Computed values

Ag2H [P-3m1] / PBEsol / volume per atom 12 Å3/atom